Calculated properties

TiIrCoPt (F-43m)
functional: PBEsol
ΔHf: -0.25 eV/atom

TaSnSSe3 (P3m1)
functional: r2SCAN+rVV10
ΔHf: -0.69 eV/atom

Ta3Co2Cu (P4/mmm)
functional: MACE-MPA-0 (machine-learned potential)
ΔHf: -0.03 eV/atom

CdZn3Te4 (I-42m)
functional: vdW-DF3-opt1
ΔHf: -0.42 eV/atom